HSE06 on r²SCAN geometries predicts that an O atom (bonded to 2 In, 1 Ga and 1 Zn; to 1 In, 1 Ga and 1 Zn without the defect; 3.39 Å from the defect) at interstitial H (charge -1; as a hydroxyl; nearest metals Zn at 2.4 Å, Zn at 2.4 Å, Ga at 2.6 Å, In at 2.9 Å and In at 3.5 Å) in InGaZnO4 (amorphous, low density, 5.24 g/cm³) (remark: such values missed their lab check; a learned potential made the glass; it may ionize in a larger cell; metals trap two of the electrons, and in HSE06 such forms are almost never as stable as charge +1; the sign means little, as η is near 1) has a quadrupole coupling C_Q of ¹⁷O of -2.57 MHz.